According to LDA (VWN), the (1 1 0) surface plane of FeCu intermetallic in P4/mmm, No. 123 (7.0 Å thick film) has a density of states within about 0.2 eV of the Fermi energy of 0.929 states/eV per atom, a spin polarization ratio near the Fermi energy of -55.57 % and a largest local spin magnetic moment μ_spin of 2.729 μB.